DFT results

Mn<sub>4</sub>P [Pm-3m] by DFT (PBEsol) (remark: not the ground state; doubtful: it includes the strain energy of another functional's geometry) → formation enthalpy 0.57 eV atom⁻¹
RuCo<sub>2</sub>NiSi<sub>8</sub> [P2/m] by SevenNet-l3i5 (machine-learned potential) → formation enthalpy -0.44 eV atom⁻¹
BiSb3Sn4O14 [R-3m] by MACE-MPA-0+D3(BJ) (machine-learned potential) → formation enthalpy -1.67 eV atom⁻¹
B4N3As [Pmm2] by MACE-MPA-0 (machine-learned potential) (remark: doubtful: it includes the strain energy of another functional's geometry) → formation enthalpy -0.32 eV atom⁻¹